Calculated properties

compound & system & functional & remark & EB(C 1s) (adsorbate-free surface E_vac = 0, calibrated to one experimental line) [eV] \\
\hline
amorphous SiO2 with 4.1 OH per nm² & C atom (in a molecule with no bond to the surface; bonded to H, 2 C and Ru; one of 4 alike) of intact adsorbed tricarbonyl(1,3-cyclohexadiene)ruthenium, coverage 0.69 per nm² & PBEsol ΔSCF on r2SCAN+rVV10 geometries & its lab check passed, but had no case like this; one small patch, and a learned potential made the glass; the surface is metastable, as it has a lower form & 289.91 \\